DD-PBE0 on HSE06 geometries run on InGaZnO4 (P2/m), Si on Ga's site next to a vacancy of In, Ga and Zn ordered in rows, charge -1, spin 1/2, on the In site with 6 O at a mean 2.19 Å, about C1 symmetry finished: N↑ − N↓ summed over all Ga atoms = 0.00 electrons, N↑ − N↓ summed over all In atoms = -0.01 electrons, N↑ − N↓ summed over all O atoms = 1.01 electrons, N↑ − N↓ summed over all Si atoms = 0.00 electrons, N↑ − N↓ summed over all Zn atoms = 0.01 electrons
DFT-r2SCAN run on orthorhombic PtMgSr (Pnma), r2SCAN-relaxed structure, b < a < c finished: areal ballistic conductance for transport normal to the (001) plane = 0.297 ×10¹⁵ S/m², areal ballistic conductance for transport normal to the (100) plane = 0.286 ×10¹⁵ S/m², areal ballistic conductance for transport normal to the (010) plane = 0.340 ×10¹⁵ S/m², areal ballistic conductance for transport normal to the (110) plane = 0.355 ×10¹⁵ S/m², areal ballistic conductance for transport normal to the (101) plane = 0.287 ×10¹⁵ S/m², areal ballistic conductance for transport normal to the (011) plane = 0.343 ×10¹⁵ S/m²
RPBE//rev-vdW-DF2 run on orthorhombic ZrSi2 (zirconium disilicide) (Cmcm), (130) face, outer planes as cut: Si/Si/ZrSi/Si at depths of 0.0/1.5/1.7/2.7 Å, axes: 3.7 × 14.8 × 3.7 Å (remark: not checked against measurements; the surface reconstructs far from this termination) finished: vacuum work function = 4.19 eV [measured: ZrSi2 (Cmcm): work function 3.9 eV (approximate mid-value of reported values)]
r²SCAN+rVV10 run on H-saturated Si(100)-(2×1) dimer surface, one H per dimer atom, reaction Si-H* + Si(OEt)4 → Si-Si(OEt)3* + EtOH (ligand exchange on a hydrogen-ended surface), surface supercell of 1.18 nm² (remark: crowded by its periodic images; the saddle covers only part of the step) finished: zero-point correction to E_a from the adsorbed state = 0.03 eV, zero-point vibrational contribution to the energy of the activated complex, relative to the separated reactants = 0.03 eV
detailed balance with unit sticking on rev-vdW-DF2 run on Al(CH3)Cl2 adsorbed on Al/Sc-terminated Al3Sc(111) (remark: this method missed its lab check on binding energies) finished: log10(k_des/s⁻¹) at 200 °C = -0.7, log10(k_des/s⁻¹) at 300 °C = 2.3, log10(k_des/s⁻¹) at 400 °C = 4.3
r²SCAN-D4/SMD//B3LYP-D4 with 12 explicit outer waters run on aqueous complexation reaction Au(H2O)2⁺ + C2H3O2⁻ = Au(C2H3O2)(H2O)⁰ + H2O, ligand, in any protonation state: acetate (remark: the same calculation in ωB97M-V/SMD missed its lab check; the method's mean absolute error on like measurements is 1.9 log units) finished: log stability constant (log₁₀ K) at 25 °C = 4.4
optB88-vdW//rev-vdW-DF2 run on Ru(10-11): cyclo[C(CHCH2)CHCHCHCHCH]* → cyclo[C(CHCH)CHCHCHCHCH]* + H* (remark: not checked against measurements) finished: energy of reaction with all species adsorbed separately = -0.16 eV
LAK on r²SCAN geometries run on ZnO (P63mc) with B on 2.78% of the Zn sites (1.2×10²¹ cm⁻³), periodic array of neutral dopants, at the undoped r2SCAN lattice, no spin-orbit coupling (remark: the same calculation in HSE06 missed its lab check) finished: theoretical doping-induced band gap change between the host-like band edges = -0.050 eV
DFT-r2SCAN run on cubic Ni3Si (trinickel silicide) (Pm-3m), O bound to the Ni vacancy, O coordination: 1 Si + 2 Ni, incl. E_f of the Ni vacancy, μ_O from O2(g), μ_Ni from elemental Ni (remark: not checked against measurements) finished: energy of solution ΔE_sol (ZPE not included) = 1.13 eV, ZPE-corrected solution energy = 1.16 eV
PBE0-D3(BJ)//ωB97X-D3(BJ) run on reaction of MoOCl3 with HI to form MoOCl2I and HCl in the gas phase (remark: the same calculation in ωB97M-V missed its lab check on transition metals' reaction enthalpies) finished: enthalpy change of the reaction at 298 K = -13.3 kJ/mol
rev-vdW-DF2 run on the reaction SiBr3Cl* → SiBr3* + Cl* on Si-terminated tetragonal WSi2(112) finished: Cl–Si distance in the transition state, breaking bond = 2.57 Å, absolute value of the transition-state imaginary frequency, frozen slab = 116 cm⁻¹, net atomic Bader charges summed over the adsorbate in the transition state = -0.61 e, ZPE(TS) − ZPE(reactant state) = -0.04 eV
PBEsol on r²SCAN+rVV10 geometries run on hexagonal wurtzite Al0.67Sc0.33N(0001) slab between the N-terminated (111) surfaces of two VN electrodes shorted together, ferroelectric: 8 cation layers, single domain, ordering: zigzag minority-cation chains, electrodes: rock-salt VN strained to the ferroelectric, interfaces: abrupt (remark: the same calculation in r2SCAN+rVV10 missed its lab check; an electrode reconstructed; sensitive to spin; includes any change in the interface's bonding) finished: electron barrier change ΔΦ_n upon polarization switching (away from the electrode minus toward it) = 0.04 eV